Simulation summary

r²SCAN predicts that O$_{8}$SbTaY$_{2}$ (No. 3) (remark: doubtful: it includes the strain energy of another functional's geometry) has a mixing energy relative to YTaO$_{4}$ and YSbO$_{4}$ in the P2/c structure of -0.991 meV/atom.